{"compound": "TaRh2", "space_group": "No. 12", "method": "r2SCAN", "minimum pair distance r_min around Rh sites [Å]": 2.669}
{"compound": "RhCu5", "space_group": "C2/m", "method": "r2SCAN", "minimum pair distance r_min around Rh sites [Å]": 2.558}